Formula & Symmetry & Case & Theory & Remark & Result \\
\hline
PdSn5 & Fmmm & Zn on the Pd site, substitution level 1/4 & r²SCAN & - & cell parameter a 9.356 Å; lattice constant b 9.398 Å; c 14.05 Å; average nearest-neighbor distance at the 8-coordinate dopant site 2.940 Å; relative change in mean atomic volume 1.305 % \\
Hf2Zr3Se10 & P-1 & S on the Se site (site 3 of 5), substitution level 1/20 & r²SCAN+D3(BJ) & - & cell parameter a 3.770 Å; lattice constant b 9.010 Å; c 11.70 Å; average nearest-neighbor distance at the 3-coordinate dopant site 2.552 Å; relative change in mean atomic volume -0.537 % \\
TaMnGe & P-62m & W on the Ta site, substitution level 1/9 & PBEsol & doubtful & cell parameter a 6.410 Å; c 3.557 Å; average nearest-neighbor distance at the 11-coordinate dopant site 2.752 Å; relative change in mean atomic volume 0.445 % \\
Y4As3Te & Pmmm & P on the Te site, substitution level 1/4 & r²SCAN & - & cell parameter a 4.152 Å; lattice constant b 5.881 Å; c 8.323 Å; average nearest-neighbor distance at the 6-coordinate dopant site 2.865 Å; relative change in mean atomic volume -1.592 % \\
hexagonal Mg3BN3 & - & As on the Mg site (4-fold site), substitution level 1/18 & r²SCAN & - & cell parameter a 3.601 Å; c 15.75 Å; average nearest-neighbor distance at the 4-coordinate dopant site 2.366 Å; relative change in mean atomic volume 2.104 % \\
NbVC & C2/m & - & r²SCAN & - & cell parameter a 10.78 Å; lattice constant b 3.018 Å; c 5.225 Å; crystal density 6.839 g cm⁻³; mean distance to the closest neighbouring atom 2.101 Å; β (conventional cell) 117.0 ° \\
TiV2N & P4/nmm & - & r²SCAN & - & cell parameter a 3.023 Å; c 10.18 Å \\
8H-SiC & - & Pb on the Si site (site 2 of 4), x_Pb = 3.12% & HSE06 & - & cell parameter a 3.091 Å; c 20.22 Å; average nearest-neighbor distance at the 4-coordinate dopant site 2.116 Å; relative change in mean atomic volume 1.898 % \\